At the PET-OMat-S (machine-learned potential) level, the (0 1 0) surface of NbWMo [Fmm2] (4.5 Å film) shows a γ_surf of 2.63 J/m².
At the PW91 level, Mg3FeF8 [Cmmm] shows a largest single-site spin moment (m_max) of 3.561 μB.
At the GGA-PBEsol level, the (010) surface of HfSnO4 [Cmmm] (10.2 Å film) shows a CBM depth below vacuum of 5.69 eV.
At the GGA-PBE level, Br substituting for S in 2H-LiNbS2 [P63/mmc] (6.25% Br) shows a calculated largest gap near EF of 0.521 eV and a calculated energy of the lowest unoccupied state relative to the highest occupied state of 0.000 eV.
According to PET-MAD-S 1.6+D3(BJ) (machine-learned potential), ordered InSe0.5S0.5 [P3m1] has a V/N of 27.7 Å3/atom.
At the LDA level, an ultrathin sheet of orthorhombic antimony selenide (1 layer) shows a CBM depth below vacuum of 4.47 eV. In experiments on Sb2Se3 (Pnma), the electron affinity is 4.15 eV.
At the GGA-PBE level, cobalt replacing copper in pyrite-type copper disulfide (1 in 8) shows a D(E) averaged from about 0.4 eV below to about 0.4 eV above EF of 0.485 states/eV per atom.
According to HSE06, the (10-10) surface of ordered HgS0.5Se0.5 [P6_3mc] (3.8 Å film) has a calculated minimum direct band gap of 1.318 eV.
At the GGA-PBE level, ordered AsSbS1.5Te1.5 [C2/m] shows a formation energy from the elements of -0.08 eV atom⁻¹.
According to LDA, LaY2BiSe4 [P4/mmm] has a calculated density of 6.931 g cm⁻³, a mean distance to the closest neighbouring atom of 2.932 Å, an a of 5.864 Å, a length of lattice vector c of 5.865 Å, a mean interatomic distance between yttrium and its 6 nearest neighbouring atoms of 2.932 Å and a mean interatomic distance between bismuth and its 6 nearest neighbouring atoms of 2.932 Å.
At the PW91 level, a neutral Ge vacancy in ilmenite-type MgGeO3 [R-3] (40-atom cell, from the pure elements) (remark: doubtful: it includes the strain energy of another functional's geometry) shows a formation enthalpy of 10.43 eV.
At the GGA-PBE level, TaNbN [P31m] (remark: doubtful: it includes the strain energy of another functional's geometry) shows a formation energy from the elements of -1.07 eV atom⁻¹.
According to rVV10, a neutral Cr vacancy in CrSBr [Pmmn] (36-atom cell) has a total spin magnetic moment of the cell of 30 μB and a largest single-site spin moment (m_max) of 2.679 μB.
According to LDA, an ultrathin sheet of 1T-hafnium diselenide (1 layer) has a CBM depth below vacuum of 5.28 eV.
According to PBE+D3, Cd8Zn4SeS7Te4 [P1] (remark: doubtful: it includes the strain energy of another functional's geometry) has a formation energy from the elements of -0.62 eV atom⁻¹.
At the HSEsol level, silver replacing zinc (site 3 of 3) in ordered Mg0.375Zn0.625Te [Pmm2] (1 in 10) shows a calculated largest gap near EF of 1.730 eV and a calculated energy of the lowest unoccupied state relative to the highest occupied state of 0.000 eV.